First-principles data

With PBEsol, we obtain for the (101̄0) facet of barium calcium fluoride (BaCa₂F₆) (space group P3̄m1, no. 164) (3.5 Å thick layer) a surface energy of 0.4 J/m².
Calculations on the (010) facet of intermetallic WTa₂ (space group Fmmm, no. 69) (9.2 Å thick layer) with PET-OMAD-S (machine-learned potential) yield a surface energy of 2.8 J/m².
Calculations on the (010) facet of gallium aluminum phosphide (Ga₂AlP₃) (space group Imm2, no. 44) (11.7 Å thick layer) with PBE+D3(BJ) (remark: doubtful: it includes the strain energy of another functional's geometry) yield a surface energy of 1.0 J/m².
With PET-MAD-S 1.6 (machine-learned potential), we obtain for the (100) surface of WOS (space group Cmmm) (13.8 Å film) a surface energy of 0.6 J/m².
Calculations on the (001) surface of NiCu4 (space group C2/m) (10.9 Å film) with MACE-MPA-0 (machine-learned potential) yield a surface energy of 1.5 J/m².
Calculations on the (110) facet of manganese zinc sulfide (MnZnS₂) (space group P4/mmm, no. 123) (4.9 Å thick layer) with PET-OMat-S (machine-learned potential) yield a surface energy of 0.2 J/m².
With PBE, we obtain for the (110) facet of titanium chromium nitride (Ti₂CrN₃) (space group I4/mmm, no. 139) (4.2 Å thick layer) a surface energy of 1.2 J/m².
Calculations on the (100) facet of palladium nickel gallium arsenide (PdNiGaAs) (space group Pmn2₁, no. 31) (7.0 Å thick layer) with PBEsol yield a surface energy of 1.4 J/m².